First-principles data

Ti₃InS₆ [R3̄], V_{Ti}⁰ defect (site 1 of 2), 40-atom supercell by r²SCAN (remark: doubtful) -> mean density of states in a window of roughly ±0.4 eV centred on E_F 0.259 states/eV per atom
hP6-WB₂, S_{B} defect, 1/16 substitution by GGA-PBEsol -> mean density of states in a window of roughly ±0.4 eV centred on E_F 0.238 states/eV per atom
BaAuSbSe₃ [P2₁/m], Mg_{Sb} defect, 1/4 substitution by r²SCAN -> mean density of states in a window of roughly ±0.4 eV centred on E_F 0.053 states/eV per atom
CaY₃Pt₈ [P3m1], Y_{Pt}⁰ defect (site 4 of 4), 36-atom supercell by r²SCAN+rVV10+SOC -> mean density of states in a window of roughly ±0.4 eV centred on E_F 0.559 states/eV per atom
δ′-NbN by WC -> mean density of states in a window of roughly ±0.4 eV centred on E_F 0.219 states/eV per atom
TiRhAs [P31m], W_{Ti} defect, 1/9 substitution by r²SCAN -> mean density of states in a window of roughly ±0.4 eV centred on E_F 0.558 states/eV per atom
VZn₃Ga₃ [R3̄m] by GGA-PBEsol -> mean density of states in a window of roughly ±0.4 eV centred on E_F 0.288 states/eV per atom
Ti₃Ir₂Ge₃ [P6̄2m], Si_{Ge} defect, 1/9 substitution by r²SCAN+D3(BJ) -> mean density of states in a window of roughly ±0.4 eV centred on E_F 0.564 states/eV per atom
TaMoS₄ [P6̄m2], Cl_{S} defect (next to 3 Mo), 1/16 substitution by optB88-vdW -> mean density of states in a window of roughly ±0.4 eV centred on E_F 0.482 states/eV per atom
HfNi₇As₂ [I4/mmm] by GGA-PBEsol -> mean density of states in a window of roughly ±0.4 eV centred on E_F 0.483 states/eV per atom
HfTa2WC4 [R3m] by r²SCAN+rVV10 -> mean density of states in a window of roughly ±0.4 eV centred on E_F 0.291 states/eV per atom
Y₂Pt₃Pd₃ [Pmmm], Zn_{Pt} defect (site 3 of 3), 1/12 substitution by GGA-PBEsol -> mean density of states in a window of roughly ±0.4 eV centred on E_F 0.540 states/eV per atom
La₂AuAl₇ [C222], Tl_{Al} defect (site 5 of 5), 1/21 substitution by HSE -> mean density of states in a window of roughly ±0.4 eV centred on E_F 0.281 states/eV per atom
Pd4AgO8 [C2/m], S substituting for O (site 2 of 3), 1 in 16 by r²SCAN+D3(BJ) -> mean density of states in a window of roughly ±0.4 eV centred on E_F 0.463 states/eV per atom
HfSnS2 [R-3m], neutral Hf vacancy, 36-atom cell by HSE -> mean density of states in a window of roughly ±0.4 eV centred on E_F 0.292 states/eV per atom
AgCu₄In [F4̄3m], V_{In}⁰ defect, 24-atom supercell by LDA -> mean density of states in a window of roughly ±0.4 eV centred on E_F 0.337 states/eV per atom
A15 Ta₃Au, Sc_{Ta} defect, Sc doping level: 16.7% by HISS -> mean density of states in a window of roughly ±0.4 eV centred on E_F 0.595 states/eV per atom
CsTi₅Se₈ [C2/m], Bi_{Se} defect (site 3 of 4), 1/16 substitution by GGA-PBEsol -> mean density of states in a window of roughly ±0.4 eV centred on E_F 0.663 states/eV per atom
La₂ScZrAs₄ [P2/m], V_{Zr}⁰ defect, 32-atom supercell by BEEF-vdW -> mean density of states in a window of roughly ±0.4 eV centred on E_F 0.269 states/eV per atom
La₂Rh₃CuGa₄ [P4̄m2], Pt_{Rh} defect (4-fold site), Pt doping level: 8.33% by r²SCAN+SOC -> mean density of states in a window of roughly ±0.4 eV centred on E_F 0.662 states/eV per atom
L12 TiRh₃, Zr_{Ti} defect, Zr doping level: 12.5% by HSE -> mean density of states in a window of roughly ±0.4 eV centred on E_F 0.581 states/eV per atom
Pt₄SSe₇ [P3m1], Hᵢ⁰ defect, 36-atom supercell by r²SCAN+D3(BJ)-ATM -> mean density of states in a window of roughly ±0.4 eV centred on E_F 0.161 states/eV per atom
La₂Au₄Al₃Si [P4̄m2] by r²SCAN+D3(BJ)-ATM+SOC -> mean density of states in a window of roughly ±0.4 eV centred on E_F 0.461 states/eV per atom
Ta₅W₃ [P4/mmm], W_{Ta}⁰ defect (site 2 of 3), 32-atom supercell by HSEsol -> mean density of states in a window of roughly ±0.4 eV centred on E_F 0.728 states/eV per atom
1T-ZrTe₂, Ta_{Zr} defect, 1/9 substitution by HSE12 -> mean density of states in a window of roughly ±0.4 eV centred on E_F 0.198 states/eV per atom
Sc5GeSe5 [P-1], neutral Sc interstitial, 33-atom cell by GGA-PBEsol (remark: doubtful: it relaxed to a cell whose proportions differ from the given one's by over 8%) -> mean density of states in a window of roughly ±0.4 eV centred on E_F 0.339 states/eV per atom
NbCoNiAl [F4̄3m], V_{Ni}⁰ defect, 32-atom supercell by HSE -> mean density of states in a window of roughly ±0.4 eV centred on E_F 0.298 states/eV per atom, electron spin polarization in an energy window around E_F 28.23 %, net spin magnetic moment per cell 18.02 Bohr magnetons, maximum local spin moment 1.782 Bohr magnetons
Ag3Cu2Al5 [Cm], neutral Al vacancy (next to 4 Ag, 6 Al and 2 Cu), 30-atom cell by r²SCAN+SOC -> mean density of states in a window of roughly ±0.4 eV centred on E_F 0.228 states/eV per atom
TiNbCN [P4mm] by rSCAN -> mean density of states in a window of roughly ±0.4 eV centred on E_F 0.410 states/eV per atom
Sc₅Pd₂As [Fmmm], Scᵢ⁰ defect, 32-atom supercell by r²SCAN -> mean density of states in a window of roughly ±0.4 eV centred on E_F 0.858 states/eV per atom
BaIr₂Ga₉ [P6/mmm], Ba_{Ir}⁰ defect, 24-atom supercell by HSE -> mean density of states in a window of roughly ±0.4 eV centred on E_F 0.300 states/eV per atom
Mg₂RhCoSb₂ [C2/c], Ir_{Rh} defect, 1/4 substitution by GGA-PBEsol -> mean density of states in a window of roughly ±0.4 eV centred on E_F 0.551 states/eV per atom, electron spin polarization in an energy window around E_F -1.82 %, net spin magnetic moment per cell 3.619 Bohr magnetons, maximum local spin moment 0.833 Bohr magnetons